formula & case & theory & remark & result \\
\hline
4H-SiC(0001):H (1 ML H on the top Si layer) after substitution of 12.2 H nm⁻² by Cl & lateral cell area of 0.98 nm² & r2SCAN+rVV10 & a rebuilt layer, which a real surface needn't reach; on the hexagonally stacked one of this polytype's two terraces & broken backbonds per supercell 12 \\
amorphous SiO2 with 4.1 OH per nm² & etch step (*O)2Si(OH)2 + HF(g) + HF(g) → (*O)2SiF(OH) + HF(g) + H2O(g) (HF replacing OH, with a second HF as the proton's relay), at a site where one Si atom starts bonded to O at 1.60, O at 1.63, O at 1.64, O at 1.64 Å, 1.45 nm² cell & transition-state theory on ωB97M-V//r2SCAN+rVV10 & r2SCAN+rVV10 missed its lab check on barriers; a higher saddle may lie on the way; one patch of a glass that a learned potential made; one site of one small amorphous model; the products lie above the transition state; the surface is metastable, as it has a lower form & log10 of the surface reaction rate constant in s⁻¹ at 25 °C, from the adsorbed state 0.2; log10 of the surface reaction rate constant in s⁻¹ at 250 °C, from the adsorbed state 5.2; log10 of the surface reaction rate constant in s⁻¹ at 600 °C, from the adsorbed state 7.9 \\
CH$_3$CHC* → CH$_2$CHC* + H* on Rh(100) & - & rev-vdW-DF2 & - & length of the breaking C-H bond in the transition state 1.42 Å; ν‡ (magnitude of the imaginary frequency, fixed slab) 678 cm-1; q$_{Bader}$(ads) at the TS -0.33 e; zero-point energy correction to the forward activation energy -0.14 eV \\
a-In-Zn-O (cation ratio In:Zn = 5:1) & O atom (bonded to 4 In at 2.10 to 2.28 Å), sample 6, generated by quenching, no defect introduced & HSE06 on r2SCAN geometries & such values missed their lab check; a learned potential made the glass & ¹⁷O quadrupolar coupling constant C_Q 4.07 MHz \\